compound & space group & case & functional & remark & result \\
\hline
Ca-doped wurtzite Al$_{0.75}$Sc$_{0.25}$N with 18.8% cation substitution and compensating N vacancies on 6.25% of N sites & - & stress-free, one quasi-random Al27Sc12Ca9N45 cell, single domain & r2SCAN+rVV10 & - & frozen-ion piezoelectric constant e33 -0.03 C m⁻²; internal-strain contribution to the piezoelectric constant e33 2.79 C m⁻²; clamped-ion C33 313 GPa \\
a-TiO$_{2}$ with a surface OH coverage of 4.1 per nm² & - & HfCl4 adsorbed on a full inhibitor layer of pyridine (bound by pyridine + H* → C5H6N*; 1.4 per nm²), less one molecule per cell,, 1.46 nm² cell, gas at 10 Pa & transition-state theory on optB88-vdW//r2SCAN+rVV10 & not checked against measurements; one patch of a glass that a learned potential made; with estimated vibrations & log10 θ$_{mol}$,eq (fractional, non-reactive) at 250 °C 0.0 \\
4H-silicon carbide & - & defect pair of an As-on-Si substitution and a Si-site vacancy ($\mathrm{As_{Si}}$–$\mathrm{V_{Si}}$), 4H polytype, charge -2, spin 1/2, on the quasi-cubic site of Si and the quasi-cubic site of Si, about C1 symmetry, nucleus: Si with 4 C at 1.83 to 1.91 Å, 1.83 Å from the atom with the most spin & r2SCAN on HSE06 geometries & - & integrated spin magnetization in the atom's Voronoi volume 0.003 electrons \\
a-InGaZnO$_{4}$ & - & Ga atom (bonded to 4 O; 2.67 Å from the defect) at interstitial H (charge -1; as a hydroxyl; nearest metals Zn at 2.3 Å, Ga at 2.4 Å, Zn at 2.6 Å, Ga at 2.7 Å and Zn at 2.7 Å) & r2SCAN & such values missed their lab check; a learned potential made the glass; the structure isn't a minimum in HSE06; it may ionize in a larger cell; metals trap two of the electrons, and in HSE06 such forms are almost never as stable as charge +1; includes a lasting rearrangement of the glass & nuclear quadrupole coupling constant C_Q of ⁷¹Ga 11.2 MHz; EFG tensor asymmetry 0.82 \\
dimerized Si(100) (2×1) with a monolayer of H, one on each dimer atom & - & C atom (in C3CoNO4; bonded to O and Co; one of 3 alike) of reacted Co(CO)3(NO) (inserted into a surface Si-Si bond), coverage 0.85 per nm² & r2SCAN ΔSCF on r2SCAN+rVV10 geometries & not checked against measurements; other products may be lower & initial-state part of the C 1s shift (relative to C bonded to O and Co in gaseous Co(CO)3(NO)) -0.32 eV \\
substitutional Co (Ni site) at the (110) twin boundary of NiSi in the MnP structure & - & 1.47 solute atoms per nm² & PBEsol & not checked against measurements; the solute's site lies off the boundary plane & lowest segregation energy relative to the same kind of site in bulk NiSi (negative if bound) -0.03 eV \\
reaction Ir(cod)(Cp)* → Ir(Cp)* + cod* on Ir(111) & - & cod: 1,5-cyclooctadiene & rev-vdW-DF2 & this method puts whole depositions too far uphill & reaction energy at infinite separation of the adsorbed species -2.09 eV \\
wurtzite gallium nitride & - & As-on-N substitution ($\mathrm{As_{N}}$), charge +1, spin 1/2, about C1 symmetry, nucleus: N with 4 Ga at 1.93 to 1.97 Å, 3.2 Å from the atom with the most spin & DD-PBE0 on HSE06 geometries & - & isotropic part of the nitrogen-14 hyperfine tensor 8.04 MHz; ¹⁴N anisotropic hyperfine constant b (A∥ = a + 2b) 4.71 MHz; integrated spin magnetization in the atom's Voronoi volume 0.090 electrons \\
α-cristobalite SiO2(101) with 4.9 single silanols per nm² & - & Ti atom (bonded to 4 F, and to 2 O of the surface) of intact adsorbed TiF4, coverage 0.61 per nm² & r2SCAN ΔSCF on r2SCAN+rVV10 geometries & its lab check passed, but had no case like this; its calibration, in a metal, may not carry over; less sure, as electrons probably drifted into a level that the hole pulls down; less sure for a transition metal in a compound & Ti 2p3/2 XPS peak position on a binding-energy scale zeroed at the adsorbate-free surface's vacuum level and calibrated with one measured line 465.91 eV \\
tetragonal (P42/nmc) Hf0.5Zr0.5O2 with Zn on 3.12% of the cation sites and compensating vacancies on 1.56% of the O sites & - & clamped to the polar phase's (001) plane at -2% biaxial strain, in its own lowest orientation, one quasi-random Zr16Hf15ZnO63 cell & r2SCAN+rVV10 & - & V per cation 33.01 Å³; mean biaxial stress (tension positive) -3.5 GPa \\
ruthenium aluminide & Pm$\bar{3}$m, No. 221 & free-standing [100] NW (diameter 0.58 nm), 6 atoms per repeat, as Al3Ru3, 300 K, current along the wire & r2SCAN & not checked against measurements; magnetic here, unlike the bulk, perhaps spuriously & conductance in the ballistic limit (Fermi energy shifted by -0.2 eV) 4.69 G₀; conductance in the ballistic limit (Fermi energy shifted by -0.1 eV) 4.96 G₀; conductance in the ballistic limit (Fermi energy shifted by +0.1 eV) 4.98 G₀; conductance in the ballistic limit (Fermi energy shifted by +0.2 eV) 5.71 G₀ \\
substrate-free film of 8 cation planes cut parallel to (100) from a halite-type MgO crystal (Fm-3m) & - & 2×2 cell, with 1 × (3 O replaced by 2 N) on each face per 35 Å² cell & r2SCAN+rVV10 & not checked against measurements & average bond length of 5-fold coordinated surface N 2.12 Å; average Bader charge of 5-fold coordinated surface N -2.33 e; average bond length of 5-fold coordinated surface O 1.96 Å; average Bader charge of 5-fold coordinated surface O -1.67 e \\
Zn interstitial in a-CaMgSi$_{2}$O$_{6}$ & - & charge 0, mean over cells' lowest sites & DD-PBE0 on r2SCAN geometries & not checked against measurements; a learned potential made the glass & solution energy referenced to the isolated Zn atom 0.89 eV \\
the aqueous cleavage of the Si-O bond of Si(OH)3-OSi(OH)3 (a cluster model of SiO2) by water (helped by H2SO4) & - & 3 further explicit waters, etchant at 1 mol/L, its parts already together, associative path & r2SCAN-D4/SMD//B3LYP-D4 & this method missed its lab check & Gibbs energy of activation at 25 °C taken as the largest increase from the reactants or any preceding minimum 71.6 kJ mol⁻¹; log10(k$_{Eyring}$/s⁻¹) per bond at 25 °C with 1 mol/L pre-associated etchant 0.3 \\
2H-aluminum nitride & - & Pb-on-Al substitution ($\mathrm{Pb_{Al}}$), charge -1, no free-carrier scattering, 1e20 defects/cm³ & PBEsol (partly with r2SCAN force constants) + T-matrix and Boltzmann transport & the same calculation in r2SCAN missed its lab check on dopants that give free carriers; the defect's scattering is probably a little low & average rate of phonon scattering by defects at 2 THz from bond-stiffness changes alone 1.9 ns⁻¹; average rate of phonon scattering by defects at 3 THz from bond-stiffness changes alone 21 ns⁻¹; average rate of phonon scattering by defects at 4 THz from bond-stiffness changes alone 240 ns⁻¹; average rate of phonon scattering by defects at 6 THz from bond-stiffness changes alone 130 ns⁻¹; average rate of phonon scattering by defects at 8 THz from bond-stiffness changes alone 110 ns⁻¹; average rate of phonon scattering by defects at 12 THz from bond-stiffness changes alone 83 ns⁻¹ \\
2H-tungsten diselenide & P6$_{3}$/mmc, No. 194 & defect pair of a N-on-Se substitution and a N-on-Se substitution ($\mathrm{N_{Se}}$–$\mathrm{N_{Se}}$), 2H polytype, at the measured lattice, charge 0 & r2SCAN & - & Bader atomic charge at a single W site (distance to defect centre: 1.2 Å) 1.55 e; average partial charge from Bader analysis of 2 tungsten atoms 2.6 Å away from the defect center 1.31 e; average partial charge from Bader analysis of 2 selenium atoms 2.8 Å away from the defect center -0.55 e; average partial charge from Bader analysis of 2 selenium atoms 3.2 Å away from the defect center -0.52 e; average partial charge from Bader analysis of 2 tungsten atoms 3.4 Å away from the defect center 1.33 e; average partial charge from Bader analysis of 4 selenium atoms 4.3 Å away from the defect center -0.56 e \\
cubic Y2O3 & Ia-3 & interstitial Ru & r2SCAN & - & QTAIM charge of the Ru atom with the defect in the +5 charge state 1.92 e; QTAIM charge of the Ru atom with the defect in the +4 charge state 1.61 e; QTAIM charge of the Ru atom with the defect in the +3 charge state 1.28 e; QTAIM charge of the Ru atom with the defect in the +2 charge state 0.88 e; QTAIM charge of the Ru atom with the defect in the +1 charge state 0.49 e; QTAIM charge of the Ru atom with the defect in the 0 charge state 0.09 e \\
amorphous oxide with a metal composition of In:Ga:Zn = 2:1:3 & - & O atom (bonded to 3 In and 1 Zn; 3.72 Å from the defect) at interstitial H (charge +1; as a hydroxyl; nearest metals Ga at 2.4 Å, In at 2.6 Å, In at 2.7 Å, In at 2.8 Å and In at 3.1 Å) & HSE06 on r2SCAN geometries & such values missed their lab check; a learned potential made the glass & electric quadrupole coupling constant C_Q of the O-17 nucleus 2.16 MHz \\
amorphous In-Ga-Zn oxide (In:Ga:Zn = 10:1:1) & - & O atom (bonded to 4 In; 3.51 Å from the defect) at an O vacancy holding one H (charge +1; as H on metal; the missing O was bonded to 4 In; nearest metals In at 2.2 Å, In at 2.2 Å, In at 2.3 Å, In at 2.3 Å and In at 3.4 Å) & LAK on r2SCAN geometries & such values missed their lab check; a learned potential made the glass & electric quadrupole coupling constant C_Q of the O-17 nucleus 1.94 MHz \\
clean Pt(111) surface & - & reaction MoOF4 → MoF4* + O*, 1.07 nm² cell, gas at 10 Pa & transition-state theory on optB88-vdW//r2SCAN+rVV10 & r2SCAN+rVV10 missed its lab check on sticking probabilities; its electronic state is in doubt; the product can fall back, so it assumes a further step that takes 1 s; with estimated vibrations & lg(r$_{net}$ / s⁻¹) per site, competing pathways excluded, T = 150 °C -15.9; lg(r$_{net}$ / s⁻¹) per site, competing pathways excluded, T = 250 °C -15.2; lg(r$_{net}$ / s⁻¹) per site, competing pathways excluded, T = 350 °C -14.6; lg(r$_{net}$ / s⁻¹) per site, competing pathways excluded, T = 450 °C -14.2 \\
Ca-doped tetragonal (P42/nmc) Hf$_{0.5}$Zr$_{0.5}$O$_{2}$ with Ca on 3.12% of cation sites and compensating vacancies on 1.56% of O sites & - & clamped to the polar phase's (111) plane at -2% biaxial strain, in its own lowest orientation, one quasi-random Zr16Hf15CaO63 cell & r2SCAN & the same calculation in r2SCAN+rVV10 missed its lab check; the tetragonal cell is distorted, and is tetragonal only on average & energy relative to the polar orthorhombic Pca2_1 film 15.5 meV per formula unit \\
ZrO$_{2}$ with the monoclinic P21/c structure and dual cation substitution by Sc (3.12%) and V (3.12%) & - & stress-free, one quasi-random Zr30ScVO64 cell & r2SCAN & - & mean static dielectric constant at fixed strain 21.2; smallest principal component of the clamped static dielectric tensor 17.0; middle eigenvalue of the static dielectric tensor at fixed strain 22.0; largest principal static relative permittivity ε^S 24.5 \\
amorphous In-Ga oxide (In:Ga = 1:5) & - & Ga atom (bonded to 5 O; to 6 O without the defect; 2.47 Å from the defect) at interstitial H (charge -1; as a hydroxyl; nearest metals Ga at 2.5 Å, In at 2.5 Å, Ga at 2.5 Å, Ga at 2.8 Å and In at 2.9 Å) & HSE06 on r2SCAN geometries & such values missed their lab check; a learned potential made the glass; metals trap two of the electrons, and in HSE06 such forms are almost never as stable as charge +1; the sign means little, as η is near 1 & nuclear quadrupole coupling constant C_Q of ⁷¹Ga -26.9 MHz \\
one Ca atom on free-standing monolayer 1H-MoS2 with two S vacancies, one in each face and as close as they can be & - & where it lands, in a periodic sheet of 79 atoms & HSE06+rVV10 on r2SCAN+rVV10 geometries & - & HOMO energy relative to the vacuum level on the atom's side -5.00 eV; LUMO energy relative to the vacuum level on the atom's side -3.74 eV \\
wurtzite-phase Al$_{0.75}$Sc$_{0.25}$N (0001) layer between two grounded Ti-terminated TiB$_{2}$ (0001) contacts & - & 8 cation planes thick, ordered alloy with zigzag chains of the rarer cation, AlB2-type TiB2 strained to fit the film, abrupt single-domain model & HSE06 band edges on the r2SCAN+rVV10 line-up & this method missed its lab check; the electrode is strained by up to 6.8% & Φ$_{n}$ (P pointing away from the interface) 1.52 eV; electron barrier height for polarization directed toward the interface 1.99 eV; p-type SBH (polarization away from the interface) 3.60 eV; depth of the valence-band maximum below the electrode Fermi level (P toward the interface) 3.13 eV \\
indium zinc oxide (amorphous, 2 In per 1 Zn) & - & O atom (bonded to 3 In and 1 Zn; 3.73 Å from the defect) at an O vacancy holding one H (charge +1; as H on metal; the missing O was bonded to 3 In; nearest metals In at 2.0 Å, In at 2.1 Å, In at 2.8 Å, In at 3.3 Å and In at 3.7 Å) & LAK on r2SCAN geometries & such values missed their lab check; a learned potential made the glass & electric quadrupole coupling constant C_Q of the O-17 nucleus 2.31 MHz \\
missing O atom with 2 F atoms added, near the boundary of amorphous HfO$_{2}$ on amorphous In$_{2}$O$_{3}$ & - & 1.0 Å into the amorphous HfO2 from interface 1 & r2SCAN & one site in one model; a lower structure may be missing; not checked against measurements & passivation reaction energy referenced to F$_{2}$ molecules, with the Fermi level at mid-gap of amorphous In$_{2}$O$_{3}$ (negative = exothermic) -6.17 eV; passivation energy by reaction with 2 HF molecules and release of H$_{2}$, negative if exothermic, Fermi level at midgap of amorphous In$_{2}$O$_{3}$ -0.53 eV \\
indium-doped wurtzite AlN (33.3% of cation sites) & - & (0001) film at -2% biaxial strain, one quasi-random Al32In16N48 cell, lowest unconstrained path found for polarization reversal in 48 formula units & LDA & not checked against measurements & transition-state energy for polarization switching, relative to the initial polar state 104.8 meV per formula unit \\
a-Al$_{2}$O$_{3}$ with a surface OH coverage of 7.2 per nm² & - & Mo(CO)6 adsorbed on a full inhibitor layer of (dimethylamino)trimethylsilane (bound by SiMe3(NMe2) + H* → SiC3H9* + C2H7N; 2.7 per nm²), less one molecule per cell,, 1.11 nm² cell & transition-state theory on ωB97M-V//r2SCAN+rVV10 & not checked against measurements; one patch of a glass that a learned potential made; the slab has a lower form; with estimated vibrations & Arrhenius activation energy of molecular desorption at 250 °C 0.64 eV; decadic logarithm of the molecular desorption rate constant in s⁻¹ at 150 °C 8.8; decadic logarithm of the molecular desorption rate constant in s⁻¹ at 250 °C 10.3; decadic logarithm of the molecular desorption rate constant in s⁻¹ at 350 °C 11.2 \\
a shorted capacitor of wurtzite Al0.67Sc0.33N (0001) between Pt(111) electrodes & - & 12 cation planes thick, ordered alloy with zigzag chains of the rarer cation, fcc Pt strained to fit the film, abrupt single-domain model, at the interface that the polarization points away from & r2SCAN+rVV10 & not checked against measurements & interlayer spacing between the last cation layer of the film and the first electrode layer 2.57 Å; buckling of the first electrode layer 0.40 Å; σ$_{Bader}$ (electrode half next to the interface) 0.65 e/nm²; mean Bader charge on the outermost nitrogen atoms of the film -1.82 e; height of the film's outermost N atom relative to its last cation plane 0.50 Å \\
CoSi2 & Fm-3m & free-standing 0.71 nm thick (100) film, 5 atomic layers, both faces Si-terminated, 300 K, current along [001] & RPBE on rescaled r2SCAN geometries & not checked against measurements & ballistic conductance per unit width G/W 6.88 G₀/nm; Sharvin conductance per unit area 0.743 ×10¹⁵ S/m²; (G$_{bal}$/A)/(G$_{bal}$/A)_bulk 0.944; σ/σ$_{bulk}$ in the constant relaxation time approximation with τ = τ$_{bulk}$ 0.763 \\
Zr4Al3 & P6/mmm & Zr on Al's site & RPBE + dilute-defect thermodynamics & not checked against measurements & E$_{f}$,eff (low T, stoichiometric composition) 1.39 eV \\